Simulation summary

crystal & symmetry & method & remark & result \\
\hline
trigonal CsCdIrBr6 & P312, no. 149 & r2SCAN+rVV10 & - & energy above hull 61 meV/atom; cohesive energy 3.01 eV/atom; density 4.71 g/cm³; formation energy with spin-orbit coupling -0.940 eV/atom \\
SrPd12Si6 & R-3m & DFT (r2SCAN) & - & electrons per atom (filled shells, Pd 4d) 9.3; band centre from the Fermi level (filled shells, Pd 4d) -3.83 eV; electrons per atom (filled shells, Si 3p) 2.8; band centre from the Fermi level (filled shells, Si 3p) -4.43 eV \\
orthorhombic CoSi2 (cobalt disilicide) & Cmce, no. 64 & DFT (r2SCAN) & - & elastic constant (C44) 115 GPa; elastic constant (C55) 136 GPa; elastic constant (C66) 137 GPa \\
tetragonal SrNiRuB2 & I-4m2, no. 119 & DFT (r2SCAN) & - & reflectance (450 nm) 38 %; reflectance (550 nm) 43 %; reflectance (633 nm) 47 %; reflectance (650 nm) 47 % \\
tetragonal Ba2Ca2P2S & I4/mmm, no. 139 & r2SCAN+rVV10 & - & gap slope with pressure -48.4 meV/GPa; calculated gap slope with log volume 2.14 eV; calculated least direct gap slope with log volume 1.83 eV; hydrostatic bulk modulus 44.2 GPa \\
K3GdBr3Cl3 & R3 & hybrid DFT (HSE06) & - & calculated least direct gap 6.00 eV \\
orthorhombic MgZn3O4 & Pmn2_1, no. 31 & DFT (r2SCAN) & - & gap slope with pressure 16.7 meV/GPa; calculated gap slope with log volume -2.38 eV; calculated least direct gap slope with log volume -2.38 eV; hydrostatic bulk modulus 143 GPa \\
Li4Mn3Cr(PO4)4 & Pm & r2SCAN+U & - & electrons per atom (filled shells, O 2p) 5.1; band centre from the valence band top (filled shells, O 2p) -5.87 eV \\
monoclinic Cr14VS20 & C2/m, no. 12 & DFT (r2SCAN) & - & volume 17 Å³ per atom \\
tetragonal Mg4Pd5Zn & P4/mmm, no. 123 & DFT (r2SCAN) & - & unscreened plasma energy of free electrons 6.60 eV; least unscreened plasma energy over polarisations 6.23 eV; lowest plasmon 13.58 eV; plasmonic quality −ε1/ε2 at 633 nm 0.91; sunlight absorbed by an opaque piece 28 %; daylight through a 10 nm film 40 % \\
orthorhombic HfPtAl2 & Cmcm, no. 63 & DFT (r2SCAN) & - & nearest neighbours (Pt–Al) 2.50 Å; nearest neighbours (Hf–Pt) 2.74 Å \\
monoclinic Cs3Sc2CrTe6 & C2/m, no. 12 & r2SCAN+rVV10 & - & hole mass (along a) 0.32 m_e; hole mass (along b) 0.36 m_e; hole mass (normal to the ab plane) 3.6 m_e \\
monoclinic YScFe2Ge2C & Cm, no. 8 & DFT (r2SCAN) & metallic, and in good metals electrons carry most of the heat & bulk over shear modulus 1.68; longitudinal sound speed 5.81 km/s; transverse sound speed 3.35 km/s; mean sound speed 3.72 km/s; Debye temperature 442 K; minimum lattice thermal conductivity 1.1 W/(m K) \\
MnPd6Zn & P4/mmm & DFT (r2SCAN) & - & mean Bader basin volume (Mn) 10.7 Å³; mean Bader basin volume (Pd) 15.9 Å³; mean Bader basin volume (Zn) 11.2 Å³ \\
rhombohedral RbCeBe2Cl8 & R-3, no. 148 & r2SCAN+U & - & energy above hull 46 meV/atom; density 2.78 g/cm³ \\
monoclinic Ac2CrO6 & C2/c, no. 15 & DFT (r2SCAN) & - & field gradient Vzz (Cr) 1.33 ×10²¹ V/m²; field gradient's asymmetry (Cr) 0.25; quadrupole coupling size (Cr) 4.81 MHz; highest NQR line (Cr) 2.43 MHz; field gradient Vzz (Ac) -12.8 ×10²¹ V/m²; field gradient's asymmetry (Ac) 0.47 \\
hexagonal La3MgAlSe7 & P6_3, no. 173 & r2SCAN+rVV10 & - & electron density of states mass 1.5 m_e; effective density of conduction states at 300 K 4.7e+19 per cm³; distance to the next conduction band 0.17 eV; hole mass 1.1 m_e; hole density of states mass 1.8 m_e; effective density of valence states at 300 K 6e+19 per cm³ \\
monoclinic SrV(AsO4)2 & C2/m, no. 12 & r2SCAN+U & - & mean Bader charge (Sr) 1.72 e; mean Bader charge (V) 2.30 e; mean Bader charge (As) 2.84 e; mean Bader charge (O) -1.21 e \\
rhombohedral VCrC2 & R-3m, no. 166 & DFT (r2SCAN) & - & states at the Fermi level per eV per atom of its element (V 3d) 0.57; states at the Fermi level per eV per atom of its element (Cr 3d) 0.42; states at the Fermi level per eV per atom of its element (C 2p) 0.10 \\
tetragonal ScZrFeRh & P4mm, no. 99 & DFT (r2SCAN) & - & quadrupole coupling size (Zr) 1.72 MHz; highest NQR line (Zr) 0.480 MHz; field gradient Vzz (Fe) 1.38 ×10²¹ V/m²; field gradient's asymmetry (Fe) 0.23; field gradient Vzz (Rh) 1.57 ×10²¹ V/m²; field gradient's asymmetry (Rh) 0.53 \\
cubic MnFeRuAl & F-43m, no. 216 & DFT (r2SCAN) & - & elastic constant (C11) 195 GPa; elastic constant (C12) 133 GPa; elastic constant (C44) 135 GPa \\
monoclinic Tl3Ni2PaO6 & C2/m, no. 12 & r2SCAN+U & - & distance to the next valence band of its spin 0.00 eV \\
orthorhombic Rb5UF9 & Cmc2_1, no. 36 & r2SCAN+U & - & net magnetic moment 0.1 μB per atom \\
monoclinic Sr4Pd2Bi5 & P2/m, no. 10 & r2SCAN+rVV10 & - & states at the Fermi level per eV per atom of its element (Sr 4d) 0.25; states at the Fermi level per eV per atom of its element (Pd 4d) 0.19; states at the Fermi level per eV per atom of its element (Bi 6s) 0.025; states at the Fermi level per eV per atom of its element (Bi 6p) 0.45 \\